{"formula": "TaNbMo₂C₂", "sg": "P3m1", "case": "point defect W_Ta, 1 in 4", "xc": "HSE12s", "density of states within about 0.4 eV of the Fermi level [states/eV per atom]": 0.315}
{"formula": "(101̄0)-oriented CdSn₃Se₄ surface", "sg": "R3̄m", "case": "3.6 Å film", "xc": "PBEsol", "mean distance to the nearest neighbour [Å]": 2.657, "distance between the film's outermost nuclei [Å]": 3.687, "shortest distance between two atoms [Å]": 2.500}
{"formula": "MgCdZn2S4", "sg": "I-42m", "xc": "PET-OMAD-S (machine-learned potential)", "bulk modulus [GPa]": 66}
{"formula": "Cr₃B₂", "sg": "P4/mbm", "xc": "r2SCAN", "density of states within about 0.4 eV of the Fermi level [states/eV per atom]": 0.727}